DFT results

compound	symmetry	theory	theoretical largest spacing between adjacent energy levels near the Fermi level [eV]	theoretical energy separation between the highest filled and lowest empty states [eV]	measured
Li3Sb	No. 194	MS2	0.653	0.653	band gap = 1.0 eV (hexagonal, n-type)
MgZnSSe	No. 156	HSEsol	2.770	2.770	-